[r²SCAN] La5Ga5Al2 (C2/m): calculated band gap = 0.00 eV
[r²SCAN] Pd5BiSb (P4/mmm): plasma frequency = 4.77 eV, rms Fermi velocity = 4.72 ×10⁵ m/s, resistivity times mean free path = 11.4 ×10⁻¹⁶ Ω m², lowest plasma frequency = 4.61 eV, highest plasma frequency = 4.85 eV, resistivity times mean free path along best axis = 10.5 ×10⁻¹⁶ Ω m²
[r²SCAN] Zr2RuAl3 (R-3m): nearest neighbours (Ru–Al) = 2.61 Å, nearest neighbours (Zr–Al) = 3.02 Å
[r²SCAN] La5Sn (Cmmm): net spin moment (with spin-orbit coupling) = 0.63 μB per formula unit
[r²SCAN] Ti3Mo2Zn (Cmmm): plasma frequency = 4.62 eV, rms Fermi velocity = 3.91 ×10⁵ m/s, resistivity times mean free path = 9.57 ×10⁻¹⁶ Ω m², lowest plasma frequency = 3.86 eV, highest plasma frequency = 5.72 eV, resistivity times mean free path along best axis = 6.21 ×10⁻¹⁶ Ω m²
[r²SCAN] Hf3CrAl3Ge2 (P-62m): quadrupole coupling size (Cr) = 3.21 MHz, highest NQR line (Cr) = 1.60 MHz, field gradient Vzz (Al) = -2.47 ×10²¹ V/m², field gradient's asymmetry (Al) = 0.48, quadrupole coupling size (Al) = 8.76 MHz, highest NQR line (Al) = 2.52 MHz
[r²SCAN] Mn2Co2NiRhAl2 (P-4m2) (remark: metallic, and in good metals electrons carry most of the heat): bulk over shear modulus = 1.76, longitudinal sound speed = 6.49 km/s, transverse sound speed = 3.69 km/s, mean sound speed = 4.10 km/s, Debye temperature = 531 K, minimum lattice thermal conductivity = 1.5 W/(m K)
[r²SCAN] ScV6Ga6 (Immm): Curie Weiss temperature = -323 K
[r²SCAN] La2Pd3ZnAs4 (P-4m2): volume = 19.9 Å³ per atom
[r2SCAN+rVV10] C30H30Er2N2O16 (P-1): elastic constant (C11) = 49.8 GPa, elastic constant (C12) = 22.2 GPa, elastic constant (C13) = 26.7 GPa, elastic constant (C22) = 59.5 GPa, elastic constant (C23) = 12.6 GPa, elastic constant (C33) = 25.7 GPa
[r²SCAN] Hf3SnC (Cmcm): formation energy = -0.72 eV per atom
[r²SCAN] FeRh5Pd2 (I4/mmm): unscreened plasma energy of free electrons = 5.31 eV, least unscreened plasma energy over polarisations = 4.31 eV, lowest plasmon = 8.69 eV, plasmonic quality −ε1/ε2 at 633 nm = 0.88, sunlight absorbed by an opaque piece = 21 %, daylight through a 10 nm film = 12 %
[r²SCAN] BaPd5In2 (Immm): mean Bader charge (Ba) = 1.28 e, mean Bader charge (Pd) = -0.47 e, mean Bader charge (In) = 0.53 e
[r²SCAN] BaRhSn (C2/m): plasma frequency = 2.31 eV, rms Fermi velocity = 3.76 ×10⁵ m/s, resistivity times mean free path = 38.5 ×10⁻¹⁶ Ω m², lowest plasma frequency = 1.37 eV, highest plasma frequency = 3.36 eV, resistivity times mean free path along best axis = 20.4 ×10⁻¹⁶ Ω m²
[r2SCAN+rVV10] GdYH2Br4 (P-6m2): volume = 22.3 Å³ per atom
[r²SCAN] YMnCo4 (F-43m): log moment slope with log volume = 0.58, hydrostatic bulk modulus = 138 GPa
[r²SCAN] Pd2PtTe2 (Ibam): permittivity at 633 nm (ε1) = -3.5, permittivity at 633 nm (ε2) = 16
[r²SCAN] SrPt2InSn (P21/m): reflectance (450 nm) = 49 %, reflectance (550 nm) = 64 %, reflectance (633 nm) = 67 %, reflectance (650 nm) = 67 %
[r²SCAN] Ca2ScPt4Ge3 (P-4m2): elastic constant (C11) = 138 GPa, elastic constant (C12) = 61.2 GPa, elastic constant (C13) = 114 GPa, elastic constant (C33) = 190 GPa, elastic constant (C44) = 38.6 GPa, elastic constant (C66) = 4.8 GPa
[r²SCAN] Co3NiRh4 (I4/mmm): reflectance (450 nm) = 66 %, reflectance (550 nm) = 68 %, reflectance (633 nm) = 68 %, reflectance (650 nm) = 68 %
[r²SCAN] Ca2Mg3Cu2 (Cmmm) (remark: metallic, and in good metals electrons carry most of the heat): bulk over shear modulus = 2.05, longitudinal sound speed = 4.70 km/s, transverse sound speed = 2.56 km/s, mean sound speed = 2.85 km/s, Debye temperature = 297 K, minimum lattice thermal conductivity = 0.67 W/(m K)
[r²SCAN] RhSe (R3m) (remark: metallic, and in good metals electrons carry most of the heat): bulk over shear modulus = 2.45, longitudinal sound speed = 4.84 km/s, transverse sound speed = 2.49 km/s, mean sound speed = 2.79 km/s, Debye temperature = 317 K, minimum lattice thermal conductivity = 0.80 W/(m K)
[r2SCAN+rVV10] hafnium pentatelluride (Cmcm): reflectance (450 nm) = 35 %, reflectance (550 nm) = 41 %, reflectance (633 nm) = 48 %, reflectance (650 nm) = 49 %
[r²SCAN] CaGa2P2 (P63/mmc): distance to the next valence band = 1.34 eV
[r²SCAN] GaPaF6 (Fm-3m): distance to the next valence band = 2.56 eV
[HSE06] Ba3SrY8Cu4O20 (Pm): calculated band gap = 3.59 eV
[r2SCAN+rVV10] BaSnTe2F (P4/nmm): wavelength (dip in reflectance) = 600 nm, reflectance (dip in reflectance) = 35 %
[HSE06] AgScS2 (R-3m): calculated least direct gap = 2.88 eV, calculated band gap with spin-orbit coupling = 2.41 eV
[r2SCAN+rVV10] Y5Sb4Se (I4/mmm): electrons per atom (filled shells, Y 4d) = 2.0, band centre from the Fermi level (filled shells, Y 4d) = -3.13 eV, electrons per atom (filled shells, Sb 5s) = 1.5, band centre from the Fermi level (filled shells, Sb 5s) = -9.60 eV, electrons per atom (filled shells, Sb 5p) = 3.9, band centre from the Fermi level (filled shells, Sb 5p) = -2.72 eV
[r²SCAN] ScPd4In3 (I4/mmm): volume = 17.4 Å³ per atom
[r²SCAN] Ba6IrPtAu2 (R3): mean Bader basin volume (Ba) = 36.3 Å³, mean Bader basin volume (Ir) = 45.2 Å³, mean Bader basin volume (Pt) = 45.5 Å³, mean Bader basin volume (Au) = 49.1 Å³
[r²SCAN] Fe6AlGe (P4/mmm): reflectance (450 nm) = 50 %, reflectance (550 nm) = 51 %, reflectance (633 nm) = 56 %, reflectance (650 nm) = 56 %